r2SCAN meta-GGA run on N3Sc4 (Cmmm) finished: net magnetization = 0.00 Bohr magnetons per atom
r2SCAN+U run on BiO12SmV2W2 (P2_1) (remark: 4f moments left out) finished: net magnetization = 0.22 Bohr magnetons per atom